First-principles data

Q: What does GGA-PBEsol give for S6 Sn2 Zr1 [C2/m] ((001)-plane biaxial strain: -2.25%)?
A: The mean electron mass is 0.66 m_e.

Q: What does GGA-PBE give for Al3 As2 Bi1 O12 [C2]?
A: The mean electron mass is 1.31 m_e.

Task: estimate the rev-vdW-DF2 result for Mo1 Se1 Te3 W1 [P3m1] ((0001)-plane biaxial strain: +0.5%).
Answer: mean electron mass 0.84 m_e

Task: estimate the r²SCAN result for Al2 Bi1 La1 O6 [R32].
Answer: mean electron mass 0.33 m_e

Task: estimate the GGA-PBE result for Ba1 I2 [Pnma].
Answer: mean electron mass 0.58 m_e

Task: estimate the r²SCAN result for Al1 N2 Sc1 [P4/mmm].
Answer: mean electron mass 0.28 m_e

Q: What does GLLB-SC give for a 2D sheet of Ga1 In3 Se4?
A: The mean electron mass is 0.21 m_e.

Task: estimate the DFT-LDA result for B1 Li1 O4 Pb1 [I-4].
Answer: mean electron mass 0.59 m_e

Q: What does GGA-PBEsol give for Ag1 Bi2 Br1 S3 [P21/m] (uniaxial [100] strain of +2.4%, laterally clamped)?
A: The mean electron mass is 0.28 m_e.

Q: What does r²SCAN give for Bi1 Se2 Tl1 [R-3m]?
A: The mean electron mass is 0.13 m_e.

Q: What does AM05 give for In1 N6 Sc5 [Cmmm] ((100)-plane biaxial strain: +2%)?
A: The mean electron mass is 0.26 m_e.

Q: What does GGA-PBE give for Al2 Hf1 Mg1 O6 [Imm2] (remark: doubtful)?
A: The mean electron mass is 0.86 m_e.

Task: estimate the r2SCAN+D3(BJ) result for I1 In1 [Cmcm] (uniaxial strain ∥ [010]: -1.6%).
Answer: mean electron mass 0.25 m_e

Task: estimate the r²SCAN result for N2 W1 [Fd-3m].
Answer: mean electron mass 0.16 m_e

Q: What does GGA-PBEsol give for Ca2 O6 Pb1 Sn1 [Pmm2]?
A: The mean electron mass is 0.16 m_e.

Q: What does DFT-LDA give for Ga5 In1 N6 [Cm] (uniaxial strain ∥ [001]: +3%)?
A: The mean electron mass is 0.14 m_e.

Task: estimate the GGA-PBE result for Ge1 O8 Si1 Sn2 [Pmmm] (uniaxial strain ∥ [100]: -1.6%).
Answer: mean electron mass 0.21 m_e

Task: estimate the SCAN result for Cs3ScCl6 [Fm-3m] (remark: doubtful).
Answer: mean electron mass 2.09 m_e

Task: estimate the r²SCAN result for FeAsS [P21/c].
Answer: mean electron mass 2.45 m_e

Task: estimate the LAK result for LuYAl2O6 [P4/mmm].
Answer: mean electron mass 0.48 m_e

Q: What does DFT-LDA give for N4 Si2 Zr1 [Pm] (uniaxial [010] strain of -3.6%, laterally clamped) (remark: doubtful: the k-points may have missed a band edge, or a crossing of bands)?
A: The mean electron mass is 1.04 m_e.

Q: What does DFT-LDA give for YLu3Ni4Sb4 [P-43m] (at 12 GPa) (remark: doubtful: the gap is so narrow that the bands may be inverted)?
A: The mean electron mass is 0.66 m_e.

Q: What does GGA-PBEsol give for NaZnVO4 [Cmcm] (remark: doubtful)?
A: The mean electron mass is 3.41 m_e.

Q: What does mBJ give for C1 O3 Tl2 [C2/m] ((010)-plane biaxial strain: +4.5%)?
A: The mean electron mass is 0.79 m_e.